| crystal | symmetry | theory | heat of formation [eV/atom] |
|---|---|---|---|
| Mg3Pt4Al | I4/mmm, No. 139 | PBEsol | -0.90 |